Calculated properties

formula	symmetry	case	method	work function [eV]
rutile-type IrO₂	-	(100) face, 6.8 Å film	DFT (LDA)	6.47
monoclinic Zr₃TaSe₈	P2/m	sheet, 1 layer	PBE+D3(BJ)	5.04
PtPdSi2	Pmn21	(100) surface, 8.8 Å film	AM05	4.82
monoclinic Cu₃Al	P2₁/m	(010) face, 4.0 Å film	DFT-r2SCAN	4.47
monoclinic Zr₆CN₅	C2/m	(100) face, 14.7 Å film	DFT-PBE	2.62
monoclinic Ru₃RhCo₂Al₆	P2/m	(100) face, 18.6 Å film	DFT-PBE	4.57
LaScTe	-	(100) film, about 9 Å thick (on the ordered crystal's own axes), with Ta for the outermost Sc	DFT-r2SCAN	2.94
trigonal HfZrCN	P3m1	(11-20) face, 9.6 Å film	DFT-PBE	3.49